Calculated properties

Crystal	Case	Theory	Remark	l = 0 component of the spin population in the atom's PAW augmentation sphere [electrons]	p-orbital spin population in the atom's PAW sphere [electrons]	d-projected spin population within the atomic PAW sphere [electrons]
amorphous InGaZnO4 of low density (4.75 g/cm³)	Ga atom (neighbours O at 1.81, 1.84 and 1.85 Å; H at 1.82 Å; nearest metal Zn at 3.17 Å; 1.82 Å from the defect) with the most spin in its sphere at an O vacancy holding two H (charge +1; as H2; the missing O was bonded to 2 In, 1 Ga and 1 Zn; nearest metals Zn at 2.2 Å, Ga at 2.3 Å, In at 2.6 Å, In at 2.6 Å and Ga at 3.2 Å)	LAK on r2SCAN geometries	a learned potential made the glass; this form is never the stable one in HSE06	0.080	0.106	0.009